Simulation summary

## the Σ7 (0001) twist grain boundary in hcp Hf
RPBE results
remark: the same calculation in r2SCAN missed its lab check
grain boundary energy: 0.412 J/m²